DFT results

Formula	System	Functional	Remark	Result
polar Pca2₁ phase of HfO$_2$ with 6.25 cat.% La and F on 3.12% of anion sites	stress-free, one quasi-random Hf30La2O62F2 cell, single domain, axis 1 the long one and 3 along the polarization as counted from fluorite	DFT (LDA)	not checked against measurements	elastic stiffness constant C$_{11}$ 387 GPa; elastic stiffness constant C$_{22}$ 398 GPa; elastic stiffness constant C$_{33}$ 386 GPa; elastic stiffness constant C$_{23}$ 144 GPa; elastic stiffness constant C$_{13}$ 130 GPa; elastic stiffness constant C$_{12}$ 164 GPa
Ca-Sn co-doped wurtzite AlN with 4.17% Ca and 4.17% Sn on the cation sites	stress-free, one quasi-random Al44Ca2Sn2N48 cell, single domain	DFT (LDA)	not checked against measurements	elastic stiffness constant C$_{11}$ 363 GPa; elastic stiffness constant C$_{12}$ 139 GPa; elastic stiffness constant C$_{13}$ 115 GPa; elastic stiffness constant C$_{33}$ 335 GPa; elastic stiffness constant C$_{44}$ 105 GPa